Simulation summary

- Al2GeI2, sheet: LDA density of states within about 0.4 eV of the Fermi energy 0.239 states/eV per atom
- Nb<sub>2</sub>Mo<sub>2</sub>S<sub>5</sub>Se<sub>3</sub> (P3m1), Se-site Sb (Sb<sub>Se</sub>) (site 3 of 3), 16.7% Sb doping: r2SCAN+rVV10 density of states within about 0.4 eV of the Fermi energy 0.339 states/eV per atom
- TiW<sub>2</sub>B<sub>6</sub> (R-3m), neutral W-on-Ti antisite defect (W<sub>Ti</sub>), 36-atom host supercell: GGA-PBE (remark: doubtful: the cell isn't fully relaxed) density of states within about 0.4 eV of the Fermi energy 0.405 states/eV per atom
- NbSeTe (P-6m2), Se-site As (As<sub>Se</sub>) (site 1 of 2), 1 of 12 replaced: PBE+D3(BJ) (remark: doubtful) density of states within about 0.4 eV of the Fermi energy 0.816 states/eV per atom
- FeB-type hafnium monosilicide (Pnma), neutral vacant Hf site (Va<sub>Hf</sub>), 32-atom host supercell: r²SCAN density of states within about 0.4 eV of the Fermi energy 0.333 states/eV per atom
- PbSi<sub>4</sub>CGe<sub>4</sub> (Imm2), Ge-site Sb (Sb<sub>Ge</sub>) (site 1 of 4), 5% Sb doping: LDA density of states within about 0.4 eV of the Fermi energy 0.184 states/eV per atom
- TiPt<sub>3</sub>SSe<sub>7</sub> (P3m1), neutral vacant Se site (Va<sub>Se</sub>) (site 4 of 7), 36-atom host supercell: PBE+D3(BJ) (remark: doubtful) density of states within about 0.4 eV of the Fermi energy 0.330 states/eV per atom
- CuMnSb (I-4m2), Ge substituting for Sb, 1 in 8: GGA-PBEsol density of states within about 0.4 eV of the Fermi energy 0.383 states/eV per atom, total spin magnetic moment of the cell 0.060 μB, largest local spin magnetic moment μ<sub>spin</sub> 3.769 μB
- TaWMo<sub>2</sub>Se<sub>8</sub> (Pmm2), neutral W-on-Mo antisite defect (W<sub>Mo</sub>) (site 1 of 2), 24-atom host supercell: optB88-vdW (remark: doubtful) density of states within about 0.4 eV of the Fermi energy 0.266 states/eV per atom
- Co9S8 (I4/mmm): GGA-PBEsol density of states within about 0.4 eV of the Fermi energy 0.449 states/eV per atom
- YAuGe (Cmc2<sub>1</sub>), Y-site Lu (Lu<sub>Y</sub>), 1 of 8 replaced: GGA-PBE (remark: doubtful) density of states within about 0.4 eV of the Fermi energy 0.185 states/eV per atom
- SiPb (P6<sub>3</sub>mc), Pb-site Sb (Sb<sub>Pb</sub>), 1 of 18 replaced: revTPSS density of states within about 0.4 eV of the Fermi energy 0.186 states/eV per atom
- Si2CGe (P-4m2): GGA-PBEsol density of states within about 0.4 eV of the Fermi energy 0.199 states/eV per atom
- HfTa<sub>2</sub>NbC<sub>4</sub> (P-1): LAK density of states within about 0.4 eV of the Fermi energy 0.287 states/eV per atom
- W<sub>5</sub>Mo (Cmmm): r²SCAN density of states within about 0.4 eV of the Fermi energy 0.448 states/eV per atom
- L12 Cu<sub>3</sub>Pd: GGA-PBE density of states within about 0.4 eV of the Fermi energy 0.359 states/eV per atom, polarization-averaged intraband plasma energy 6.844 eV, ρ<sub>0λ</sub> averaged over transport directions 8.216 10⁻¹⁶ Ω m², mixing energy relative to Pd and Cu in the Fm-3m structure -99.22 meV atom⁻¹